Simulation summary

Compound; Space group; Case; Theory; Remark; Result
wurtzite AlN; -; Hf atom occupying an Al lattice site paired with a N interstitial, charge 0, Cs symmetry, atom: the defect's N, with 1 N, 2 Al and 1 Hf as neighbours; r2SCAN meta-GGA; -; "highest single-atom vibrational wavenumber with all other atoms frozen 918 cm-1; Einstein wavenumber along the intermediate principal axis (all other atoms fixed) 558 cm-1; lowest vibrational wavenumber from the single-atom partial Hessian (all other atoms frozen) 517 cm-1"
alpha-Al2O3; -; Si atom occupying an Al lattice site paired with a Zr atom occupying an Al lattice site, charge 0, C3 symmetry, atom: the defect's Si, with 3 O as neighbours; r2SCAN meta-GGA; -; "highest single-atom vibrational wavenumber with all other atoms frozen 539 cm-1; Einstein wavenumber along the intermediate principal axis (all other atoms fixed) 536 cm-1; lowest vibrational wavenumber from the single-atom partial Hessian (all other atoms frozen) 536 cm-1"
monoclinic ZrO2; P21/c; C on O's site next to Si on Zr's site, charge +3, at a 3-fold site of O, C1 symmetry, atom: the defect's C, with 2 O, 1 Si and 1 Zr as neighbours; r2SCAN meta-GGA; -; "highest single-atom vibrational wavenumber with all other atoms frozen 1055 cm-1; Einstein wavenumber along the intermediate principal axis (all other atoms fixed) 913 cm-1; lowest vibrational wavenumber from the single-atom partial Hessian (all other atoms frozen) 567 cm-1"
m-HfO2; -; S atom occupying an O lattice site paired with a Sr atom occupying a Hf lattice site, charge +2, at a 3-fold site of O, C1 symmetry, atom: the defect's S, with 2 O, 4 Hf and 1 Sr as neighbours; PBEsol at r2SCAN's lattice; -; highest single-atom vibrational wavenumber with all other atoms frozen 532 cm-1
hafnon (HfSiO4); -; F atom occupying an O lattice site paired with a P atom occupying a Si lattice site, charge -4, C1 symmetry, atom: the defect's P, with 1 O, 1 Si and 1 Hf as neighbours; r2SCAN meta-GGA; -; "highest single-atom vibrational wavenumber with all other atoms frozen 562 cm-1; Einstein wavenumber along the intermediate principal axis (all other atoms fixed) 478 cm-1; lowest vibrational wavenumber from the single-atom partial Hessian (all other atoms frozen) 356 cm-1"
4H-SiC; P63mc; S on C's site next to vanadium (V, which isn't a vacancy) on Si's site, 4H polytype, charge +3, C3v symmetry, atom: the defect's S, with 3 Si and 1 V as neighbours; PBEsol at r2SCAN's lattice; -; highest single-atom vibrational wavenumber with all other atoms frozen 387 cm-1
BN; F-43m; interstitial B, charge +3, Td symmetry, atom: the defect's B, with 4 N and 6 B as neighbours; HSE06 at r2SCAN's lattice; -; highest single-atom vibrational wavenumber with all other atoms frozen 832 cm-1
wurtzite GaN; P63mc; Li on Ga's site next to Sc on Ga's site, charge -2, Cs symmetry, atom: the defect's Li, with 4 N as neighbours; r2SCAN meta-GGA; -; "highest single-atom vibrational wavenumber with all other atoms frozen 489 cm-1; Einstein wavenumber along the intermediate principal axis (all other atoms fixed) 485 cm-1; lowest vibrational wavenumber from the single-atom partial Hessian (all other atoms frozen) 452 cm-1"
diamond-cubic Ge; Fd-3m; N on Ge's site next to Si on Ge's site, at the measured lattice, charge -1, Cs symmetry, atom: the defect's Si, with 1 N and 3 Ge as neighbours; r2SCAN meta-GGA; -; "highest single-atom vibrational wavenumber with all other atoms frozen 429 cm-1; Einstein wavenumber along the intermediate principal axis (all other atoms fixed) 337 cm-1; lowest vibrational wavenumber from the single-atom partial Hessian (all other atoms frozen) 323 cm-1"
orthorhombic Si2N2O; Cmc21; C atom occupying a N lattice site paired with a P atom occupying a Si lattice site, charge +1, C1 symmetry, atom: the defect's C, with 1 P and 2 Si as neighbours; RPBE at r2SCAN's lattice; -; highest single-atom vibrational wavenumber with all other atoms frozen 931 cm-1
C-type Sc2O3; -; Al atom occupying a Sc lattice site paired with a Zr atom occupying a Sc lattice site, charge 0, C1 symmetry, atom: the defect's Al, with 6 O as neighbours; PBEsol at r2SCAN's lattice; -; highest single-atom vibrational wavenumber with all other atoms frozen 404 cm-1
alpha-quartz SiO2; P3221; Al atom occupying a Si lattice site paired with a F interstitial, charge -1, C1 symmetry, atom: the defect's Al, with 4 O as neighbours; RPBE at r2SCAN's lattice; -; highest single-atom vibrational wavenumber with all other atoms frozen 588 cm-1
CuAu-I ordered In0.5Ga0.5As; P-4m2; S atom occupying an As lattice site paired with a H interstitial, In and Ga in alternate (001) planes (the real alloy is mostly random), charge 0, Cs symmetry, atom: the defect's H, with 1 Ga as neighbours; r2SCAN meta-GGA; -; "highest single-atom vibrational wavenumber with all other atoms frozen 1691 cm-1; Einstein wavenumber along the intermediate principal axis (all other atoms fixed) 784 cm-1; lowest vibrational wavenumber from the single-atom partial Hessian (all other atoms frozen) 694 cm-1"
hexagonal La2O3; -; Al atom occupying a La lattice site paired with an Al atom occupying a La lattice site, charge 0, Ci but nearly C2h symmetry, atom: one of the defect's two Al, with 4 O and 1 Al as neighbours; r2SCAN meta-GGA; -; "highest single-atom vibrational wavenumber with all other atoms frozen 539 cm-1; Einstein wavenumber along the intermediate principal axis (all other atoms fixed) 527 cm-1; lowest vibrational wavenumber from the single-atom partial Hessian (all other atoms frozen) 405 cm-1"
wurtzite ZnO; -; F atom occupying an O lattice site paired with a Na atom occupying a Zn lattice site, charge 0, Cs symmetry, atom: the defect's F, with 3 Zn and 1 Na as neighbours; r2SCAN meta-GGA; -; "highest single-atom vibrational wavenumber with all other atoms frozen 293 cm-1; Einstein wavenumber along the intermediate principal axis (all other atoms fixed) 280 cm-1; lowest vibrational wavenumber from the single-atom partial Hessian (all other atoms frozen) 269 cm-1"
ordered Hf0.5Zr0.5O2; Pc; N atom occupying an O lattice site paired with a Si atom occupying a Hf lattice site, polar orthorhombic phase, Hf and Zr in alternate (001) planes, charge -1, at a 4-fold site of O, C1 symmetry, atom: the defect's N, with 1 Si, 2 Zr, 1 Hf and 6 O as neighbours; r2SCAN meta-GGA; -; "highest single-atom vibrational wavenumber with all other atoms frozen 876 cm-1; Einstein wavenumber along the intermediate principal axis (all other atoms fixed) 549 cm-1; lowest vibrational wavenumber from the single-atom partial Hessian (all other atoms frozen) 496 cm-1"
zinc-blende GaP; F-43m; Mg on Ga's site next to O on P's site, charge 0, C3v symmetry, atom: the defect's O, with 1 Mg and 3 Ga as neighbours; r2SCAN meta-GGA; the cell may be too small; "highest single-atom vibrational wavenumber with all other atoms frozen 369 cm-1; Einstein wavenumber along the intermediate principal axis (all other atoms fixed) 287 cm-1; lowest vibrational wavenumber from the single-atom partial Hessian (all other atoms frozen) 287 cm-1"
wurtzite BeO; P63mc; F on O's site next to interstitial H, charge -2, Cs symmetry, atom: the defect's H, with 3 Be as neighbours; r2SCAN meta-GGA; -; "highest single-atom vibrational wavenumber with all other atoms frozen 2027 cm-1; Einstein wavenumber along the intermediate principal axis (all other atoms fixed) 1913 cm-1; lowest vibrational wavenumber from the single-atom partial Hessian (all other atoms frozen) 1626 cm-1"
romarchite (SnO); -; N atom occupying an O lattice site paired with a H interstitial, charge 0, C1 but nearly Cs symmetry, atom: the defect's H, with 1 N as neighbours; r2SCAN meta-GGA; -; "highest single-atom vibrational wavenumber with all other atoms frozen 3190 cm-1; Einstein wavenumber along the intermediate principal axis (all other atoms fixed) 999 cm-1; lowest vibrational wavenumber from the single-atom partial Hessian (all other atoms frozen) 546 cm-1"
diamond cubic Si; Fd-3m; Pt on Si's site next to S on Si's site, charge -2, C1 symmetry, atom: the defect's S, with 2 Si as neighbours; r2SCAN meta-GGA; -; "highest single-atom vibrational wavenumber with all other atoms frozen 465 cm-1; Einstein wavenumber along the intermediate principal axis (all other atoms fixed) 292 cm-1; lowest vibrational wavenumber from the single-atom partial Hessian (all other atoms frozen) 80 cm-1"
cubic diamond (C); -; substitutional N dopant paired with a substitutional O dopant, charge 0, Cs symmetry, atom: the defect's N, with 3 C as neighbours; PBEsol at r2SCAN's lattice; -; highest single-atom vibrational wavenumber with all other atoms frozen 987 cm-1